Calculations on interstitial oxygen in amorphous gallium zinc oxide (Ga:Zn = 1:2) (at a site where it rests at charge 0 as a peroxide ion, with O bonded to Ga at 1.90 Å, Zn at 2.08 Å, and O bonded to Zn at 1.92 Å, Zn at 1.98 Å) with DD-PBE0 (remark: a learned potential made the glass; not checked against measurements, and a related check on crystals missed; one site in one model) yield a transition level (0/-2) below E_c of 1.55 eV and a transition level (0/-2) above E_v of 2.22 eV.
Calculations on gaseous Al(C2H5)2(MeCp) (10 Pa in 100 Pa of N2) with unimolecular rate theory on PBE0-D3(BJ) (remark: the same calculation in ωB97M-V missed its lab check on main-group rates) yield a decadic logarithm of the overall unimolecular decomposition rate by single-step reactions, in s⁻¹, at 100 °C of -9.1, a decadic logarithm of the overall unimolecular decomposition rate by single-step reactions, in s⁻¹, at 200 °C of -4.4, a decadic logarithm of the overall unimolecular decomposition rate by single-step reactions, in s⁻¹, at 300 °C of -1.4, a decadic logarithm of the overall unimolecular decomposition rate by single-step reactions, in s⁻¹, at 400 °C of 0.8 and a decomposition temperature at a total one-step unimolecular rate of 0.01 s⁻¹ of 275 °C.
With RPBE on rescaled rev-vdW-DF2 geometries, we obtain for one bromine atom incorporated on the niobium sublattice of NbSi2 at 0.7 Å below the silicon-terminated (10-12) face (Br relaxes off the site) (remark: the same calculation in rev-vdW-DF2 missed its lab check on pure metals; a host atom moved far off its site) an E_sub (Br from HBr(g) − ½H2(g), Nb to Nb(s)) of 1.22 eV.
Calculations on an In atom (bonded to 4 O; 3.84 Å from the defect) at an O vacancy holding two H (charge 0; as two H on metals; the missing O was bonded to 2 Ga and 1 Zn; nearest metals Ga at 1.9 Å, Zn at 2.1 Å, Ga at 2.2 Å, In at 3.4 Å and Ga at 3.7 Å) in low-density amorphous structure of InGaZnO4 at 5.24 grams per cubic centimetre with DFT (r2SCAN) (remark: not checked against measurements; a learned potential made the glass; with the core hole its sign may differ) yield an initial-state In 1s core-level shift (CLS) from the mean In binding energy in the defect-free film of 0.34 eV and an In 1s binding energy shift in the initial-state approximation, relative to the same atom without the defect of 0.03 eV.
With detailed balance with unit sticking on r2SCAN+rVV10//rev-vdW-DF2, we obtain for CH3I adsorbed on Al/Ni-terminated NiAl(110) (remark: the same calculation in rev-vdW-DF2 missed its lab check on binding energies) a log10 of the rate constant for desorption in s⁻¹ at 200 °C of 9.3, a log10 of the rate constant for desorption in s⁻¹ at 300 °C of 10.2 and a log10 of the rate constant for desorption in s⁻¹ at 400 °C of 10.7.
With a collision-limit estimate on ωB97M(2)//PBE0-D3(BJ), we obtain for the gas-phase reaction GaMe2(OH) → GaMe2 + OH (remark: not checked against measurements) an upper-bound log10 k(p→∞) at 200 °C, with k in s⁻¹ of -33.3, an upper-bound log10 k(p→∞) at 300 °C, with k in s⁻¹ of -24.4 and an upper-bound log10 k(p→∞) at 400 °C, with k in s⁻¹ of -18.2.
Calculations on gaseous ZrCl4(OH2) (name: aquatetrachlorozirconium) with PBE0-D3(BJ)//ωB97X-D3(BJ) (remark: not checked against measurements) yield a vertical ionization energy of 10.85 eV, an ionization energy (adiabatic) of 9.98 eV, an electron affinity at the fixed neutral geometry of 0.89 eV, an adiabatic electron affinity EA_ad of 1.42 eV and an anion vertical detachment energy of 2.02 eV.
Calculations on the reaction Hf-O-H* + Hf(NMe2)4 → Hf-O-Hf(NMe2)3* + HNMe2 (next cycle's ligand exchange; following O-H* + HfCl4 → O-HfCl3* + HCl and then O-HfCl3* + H2O → O-HfCl2(OH)* + HCl and then O-HfCl2(OH)* + H2O → O-HfCl(OH)2* + HCl and then O-HfCl(OH)2* + H2O → O-Hf(OH)3* + HCl; the grafted Hf is bonded to one O and one OH of the surface) on alpha-cristobalite SiO2 (101) surface, single silanol coverage 4.9 /nm² (1.63 nm² cell) with r2SCAN+rVV10 yield a ΔZPE_ads before reaction of 0.06 eV.